## NbCo₂Cu [Fm3̄m, cubic]
SevenNet-0 (machine-learned potential) results
min. optical phonon freq. at Γ (imag. as negative): 119.2 1/cm

## LiAgPbF6 [P312]
r²SCAN results
ρ_calc: 5.692 g/cm3
mean NN distance: 2.133 angstrom
a: 5.652 angstrom
c: 4.597 angstrom
mean distance d_avg of the 6 nearest atoms from the Li site: 2.150 angstrom

## La₆Al₂O [Fm3̄m, cubic], under uniaxial strain of +1.5% in the [110] direction, other dimensions fixed
HSE06 results
remark: without LO-TO splitting
top zone-centre optical mode: 301 1/cm

## YNbO₄ [F4̄3m, cubic]
PBEsol results
average electron effective mass: 1.02 m0